compound	symmetry	system	method	remark	result
trigonal MgPt2Si2Y	#164	-	MACE-MPA-0 (machine-learned potential)	-	bulk modulus 108 GPa
orthorhombic Al2In2SbTe3	#44	-	v2-sregTM	-	average DOS within approximately ±0.4 eV of the Fermi level 0.352 states/eV per atom
GdNiBi	F-43m	neutral O interstitial, 24-atom cell	CAM-B3LYP	-	computed max. energy gap near E_F 2.335 eV; computed gap between the highest occupied and lowest unoccupied levels 2.335 eV; net spin magnetic moment per cell 56 Bohr magnetons; largest on-site spin moment 7.069 Bohr magnetons
La2AgAl7	P-4m2	neutral La-on-Al antisite (site 2 of 5), 40-atom cell, from the pure elements	DFT (r2SCAN)	-	defect formation energy 2.31 eV
MnP-type PtSi	-	substitutional Bi impurity at the Pt site (BiPt), 1/16 substitution	rVV10	-	average DOS within approximately ±0.4 eV of the Fermi level 0.328 states/eV per atom
monoclinic Se3Ta	#11	-	rVV10	-	average DOS within approximately ±0.4 eV of the Fermi level 0.199 states/eV per atom
eta-Ti3N2	R-3m	(11-20) surface, 7.5 Å film	DFT-LDA	-	average DOS within approximately ±0.2 eV of the Fermi level 0.655 states/eV per atom
tetragonal CuScZr4	#123	-	PET-OMat-S (machine-learned potential)	-	mean atomic volume 21.4 Å^3/atom
GaSb	-	(100)-oriented film, ~14 Å thick, outermost Sb replaced by P	vdW-DF-C09	-	average DOS within approximately ±0.2 eV of the Fermi level 0.400 states/eV per atom
trigonal Ge7SiSn8	#156	neutral antisite Si on the Ge sublattice (SiGe) (site 6 of 7), 48-atom supercell	DFT (PBEsol)	doubtful	average DOS within approximately ±0.4 eV of the Fermi level 0.171 states/eV per atom
cubic NpP	#225	substitutional Se impurity at the P site (SeP), Se doping level: 6.25%	DFT (PBEsol)	-	unit cell dimension a 5.533 Å; mean dopant-site bond length (CN = 6) 2.816 Å; per-atom volume change ΔV/V_0 0.625 %
rhombohedral Ca4La (11-20)	#166	5.7 Å thick layer	hybrid DFT (HSE06)	-	average DOS within approximately ±0.2 eV of the Fermi level 1.136 states/eV per atom
InGa4BP6	Cm	-	hybrid DFT (HSE06)	-	average bond length from Ga to its 4 closest atoms 2.364 Å
hexagonal CoIr (11-20)	#187	6.6 Å thick layer	r2SCAN+rVV10	-	average DOS within approximately ±0.2 eV of the Fermi level 0.895 states/eV per atom; spin polarization near the Fermi level -25.92 %; largest on-site spin moment 2.236 Bohr magnetons
trigonal Co2FeMnNi8	#162	-	DFT (r2SCAN)	-	bulk modulus 201 GPa
monoclinic GeSi7TaTi7	#6	neutral Si vacancy defect (VSi) (site 3 of 7), 32-atom supercell	hybrid DFT (HSE06)	-	average DOS within approximately ±0.4 eV of the Fermi level 0.456 states/eV per atom
rhombohedral AcCsTe2 (11-20)	#166	9.7 Å thick layer	r2SCAN+D4+SOC	doubtful: it includes the strain energy of another functional's geometry	specific surface energy 0.49 J m-2
cubic Cu4InPd	#216	substitutional Mg impurity at the In site (MgIn), 1/4 substitution	hybrid DFT (HSE06)	-	average DOS within approximately ±0.4 eV of the Fermi level 0.264 states/eV per atom
hexagonal N4TaW3 (11-20)	#187	4.3 Å thick layer	hybrid DFT (HSE06)	doubtful: it includes the strain energy of another functional's geometry	specific surface energy 2.40 J m-2
monoclinic Cd3HgS8Zn4	#6	-	hybrid DFT (HSE06)	-	computed max. energy gap near E_F 2.047 eV; computed gap between the highest occupied and lowest unoccupied levels 2.047 eV
trigonal BrHIY	#164	2D slab, number of layers: 2	rVV10	-	hole effective mass (harmonic mean over directions) 1.093 m0
M-type GdO4Ta	#15	substitutional Bi impurity at the Ta site (BiTa), 1/4 substitution	DFT (PBEsol)	-	unit cell dimension a 7.080 Å; lattice constant b 11.06 Å; length of lattice vector c 5.119 Å; mean dopant-site bond length (CN = 4) 2.040 Å; per-atom volume change ΔV/V_0 2.021 %
tetragonal Cu2TaZn3 (110)	#123	4.0 Å thick layer	hybrid DFT (HSE06)	-	computed band gap 0.00 eV
monoclinic Ga4O8Si (001)	#12	22.6 Å thick layer	DFT (PBEsol)	-	IP 6.71 eV